Within GGA-PBEsol, GaAlPSb (Pmm2) is found to have a ΔEf of -0.2 eV/atom.
Within MS-B86bl, K₂NiCl₄ (P4/mmm) is found to have a ΔEf of -1.4 eV/atom.
ScHfTi₂N₄ (P2/m) was studied in HSE06 hybrid DFT (remark: doubtful: it includes the strain energy of another functional's geometry), where its ΔEf equals -1.9 eV/atom.
Ti₄GaC₂P (P-6m2) was studied in BLYP, where its ΔEf equals -0.9 eV/atom.
V₆PtAl (Pm-3) was studied in GGA-PBEsol, where its ΔEf equals -0.3 eV/atom.
InAl₂NAs₂ (Cm) was studied in r²SCAN+SOC, where its ΔEf equals -0.5 eV/atom.
FeSi₂ (Fmmm) was studied in r2SCAN meta-GGA, where its ΔEf equals -0.1 eV/atom. As measured, FeSi2 (Cmce) has a formation enthalpy of -18.6 kcal/mol (298 K).
Within GGA-PBEsol, MgAg₅ (P-62m) is found to have a ΔEf of -0.1 eV/atom.
Within GGA-PBEsol, K4Ga3BC4 (Imm2) is found to have a ΔEf of 0.5 eV/atom.
Within DFT-LDA, In₄P₂AsSb (P3m1) is found to have a ΔEf of -0.1 eV/atom.
Within HSE06 hybrid DFT, GaAl3N2P2 (P3m1) is found to have a ΔEf of -0.6 eV/atom.
Within GGA-PBEsol, K₂BaMnBr₆ (P-3m1) is found to have a ΔEf of -1.6 eV/atom.
Ag₃Cd (Pm-3m) was studied in WC, where its ΔEf equals -0.1 eV/atom.
La₄Se₃S₃ (Pmc2₁) was studied in DFT-LDA (remark: doubtful: it includes the strain energy of another functional's geometry), where its ΔEf equals -2.2 eV/atom.
Within r2SCAN meta-GGA, NaScSTe (Cc) is found to have a ΔEf of -1.6 eV/atom.
Within LAK, LaIn (Imma) (remark: doubtful: it includes the strain energy of another functional's geometry) is found to have a ΔEf of -0.6 eV/atom.